DFT results

| formula | symmetry | functional | result |
|---|---|---|---|
| C4H9PO4Se | Pc | HSE06+D3 | theoretical density 1.786 g/cm³; mean distance to the closest neighbouring atom 1.252 Å; unit cell dimension a 7.361 Å; lattice constant b 5.185 Å; c 13.48 Å; lattice angle β of the conventional cell 123.4 deg |
| Ag5NiSn2 | R3m | DFT-r2SCAN | theoretical density 9.754 g/cm³; mean distance to the closest neighbouring atom 2.761 Å; unit cell dimension a 4.650 Å; c 22.79 Å; mean first-shell distance at the Ag site 2.980 Å |
| Ba2AgCd4Al3 | P-4m2 | DFT-r2SCAN | theoretical density 5.806 g/cm³; mean distance to the closest neighbouring atom 2.950 Å; unit cell dimension a 4.846 Å; c 11.12 Å; mean first-shell distance at the Cd site 2.797 Å |
| TiIrCuAl5 | P3m1 | DFT-r2SCAN | theoretical density 5.936 g/cm³; mean distance to the closest neighbouring atom 2.532 Å; unit cell dimension a 4.199 Å; c 8.034 Å; Ti-site bond length averaged over the 14 nearest neighbours 2.890 Å |
| NaHg2InS4 | Cm | DFT-r2SCAN | theoretical density 5.252 g/cm³; mean distance to the closest neighbouring atom 2.503 Å; unit cell dimension a 15.33 Å; lattice constant b 4.159 Å; c 7.496 Å; lattice angle β of the conventional cell 118.0 deg |
| Y3Au2Cd3 | P-62m | DFT-r2SCAN | theoretical density 8.618 g/cm³; mean distance to the closest neighbouring atom 2.987 Å; unit cell dimension a 7.731 Å; c 3.714 Å; Cd-site bond length averaged over the 12 nearest neighbours 3.308 Å |
| W4AlGeC2 | P-6m2 | DFT-r2SCAN | theoretical density 13.42 g/cm³; mean distance to the closest neighbouring atom 2.275 Å; unit cell dimension a 3.075 Å; c 12.98 Å; W-site bond length averaged over the 3 nearest neighbours 2.125 Å |
| BaAl2ZrO6 | R-3 | DFT-r2SCAN | theoretical density 4.353 g/cm³; mean distance to the closest neighbouring atom 1.993 Å; unit cell dimension a 5.147 Å; c 18.88 Å; Zr-site bond length averaged over the 6 nearest neighbours 2.096 Å |